Calculated properties

rev-vdW-DF2 predicts that CH₃NH/RuSi(110) (CsCl-type, Ru/Si-terminated) has a shortest bond from adsorbate N to surface Si of 1.84 Å, a shortest bond from adsorbate N to surface Ru of 2.27 Å, a C-H bond length within the adsorbate of 1.10 Å, a C-N bond length within the adsorbate of 1.48 Å and a N-H bond length within the adsorbate of 1.02 Å.

rev-vdW-DF2 gives atomic N adsorbed on Si-terminated MnP-type RhSi(011) (axes b < a < c) a shortest bond from adsorbate N to surface Si of 1.79 Å and a shortest bond from adsorbate N to surface Rh of 2.23 Å.